crystal	case	method	remark	adsorption-induced vacuum level shift ΔE_vac (relative to the surface without adsorbate) [eV]
α-cristobalite SiO2(101) with 4.9 single silanols per nm²	adsorbed product of the step O-Hf(C5H5)(NMe2)2* + H2 → O-HfH(C5H5)(NMe2)* + HNMe2 (earlier: HfCp(NMe2)3 binds at O-H and loses NMe2 as HNMe2), coverage 0.61 per nm²	r2SCAN on r2SCAN+rVV10 geometries	the product may have lower forms	-0.53
amorphous HfO₂ surface with OH at an areal density of 6.7 nm⁻²	intact adsorbed H2O, at a coverage of 0.84/nm²	r2SCAN on r2SCAN+rVV10 geometries	one small patch, and a learned potential made the glass	-0.32
OH/H-terminated Si(100)-(2×1) (one of each per dimer, all OH on the same side of the dimer row)	reacted RuO4 (split into O2Ru (on Si) and 2 × O (on Si)), at a coverage of 0.85/nm²	r2SCAN on r2SCAN+rVV10 geometries	other products may be lower	0.37
pristine p(2×2)-reconstructed Ge(100) with buckled dimers	intact adsorbed acetic acid, at a coverage of 0.78/nm²	r2SCAN on r2SCAN+rVV10 geometries	-	-0.80
β-Si₃N₄(0001) surface with 6.0 NH₂ and 6.0 NH groups per nm²	intact adsorbed HCOOH, at a coverage of 0.67/nm²	r2SCAN on r2SCAN+rVV10 geometries	-	0.44
hydroxylated cubic bixbyite In₂O₃(111) (3.4 bridging OH/nm²)	adsorbed product of the step O-H* + Hf(NMe2)4 → O-Hf(NMe2)3* + HNMe2, at a coverage of 0.56/nm²	r2SCAN on r2SCAN+rVV10 geometries	the product may have lower forms	0.35
clean AlN(101̄0) surface	reacted H2O (split into OH (on Al) and H (on N)), at a coverage of 1.08/nm²	r2SCAN on r2SCAN+rVV10 geometries	other products may be lower	0.32
hydroxylated α-Al₂O₃(0001) slab carrying 15.3 bridging OH groups per square nanometer of surface	adsorbed product of the step O-H* + O-BCl2* → (O)2BCl* + HCl (earlier: BCl3 binds at O-H and loses Cl as HCl), at a coverage of 0.73/nm²	r2SCAN on r2SCAN+rVV10 geometries	the product may have lower forms	0.71
amorphous InGaZnO4 with 6.9 OH per nm²	intact adsorbed AlMe2(OiPr), coverage 0.86 per nm²	r2SCAN on r2SCAN+rVV10 geometries	one small patch, and a learned potential made the glass; the surface is metastable, as it has a lower form; a bond of the surface opens	0.12
dimerized (100) surface of Si₀.₅Ge₀.₅ with (2×1) periodicity and one hydrogen atom adsorbed on each dimer atom	reacted SF6 (split into F4S (with no bond to the surface) and 2 × F (on Si)), at a coverage of 0.82/nm²	r2SCAN on r2SCAN+rVV10 geometries	one random arrangement of the alloy; other products may be lower	0.29
bare GaN(10-10)	reacted InMe3 (split into CH3In (on Ga and N), CH3 (on N) and CH3 (on Ga)), coverage 1.01 per nm²	r2SCAN on r2SCAN+rVV10 geometries	other products may be lower	-0.60
hydroxylated m-ZrO₂(1̄11) slab with 4.5 bridge-bonded OH per nm² of surface	adsorbed product of the step O-Hf(C5H5)(NMe2)2* + H2O → O-Hf(C5H5)(NMe2)(OH)* + HNMe2 (earlier: HfCp(NMe2)3 binds at O-H and loses NMe2 as HNMe2), at a coverage of 0.75/nm²	r2SCAN on r2SCAN+rVV10 geometries	the product may have lower forms	-0.22
amorphous Ta₂O₅ surface with OH at an areal density of 4.7 nm⁻²	adsorbed product of the step O-H* + Ti(NMe2)4 → O-Ti(NMe2)3* + HNMe2, at a coverage of 0.79/nm²	r2SCAN on r2SCAN+rVV10 geometries	one small patch, and a learned potential made the glass; the surface is metastable, as it has a lower form; the product may have lower forms	-0.24